Compound & Space group & Method & Result \\
\hline
Ba2Sr8Mg & C2/m & r2SCAN meta-GGA & electric field gradient V$_{zz}$ at Ba -3.85 ×10²¹ V/m²; η$_Q$(Ba) 0.13; magnitude of the Ba quadrupole coupling constant 22.0 MHz; highest zero-field quadrupole resonance frequency of the Ba nuclei 11.0 MHz; electric field gradient V$_{zz}$ at Mg -0.36 ×10²¹ V/m²; η$_Q$(Mg) 0.75 \\
ZrSiSe & P4/nmm & r2SCAN meta-GGA & electric field gradient V$_{zz}$ at Zr 2.97 ×10²¹ V/m²; η$_Q$(Zr) 0.00; magnitude of the Zr quadrupole coupling constant 12.7 MHz; highest zero-field quadrupole resonance frequency of the Zr nuclei 3.80 MHz; electric field gradient V$_{zz}$ at Si -5.20 ×10²¹ V/m²; η$_Q$(Si) 0.00 \\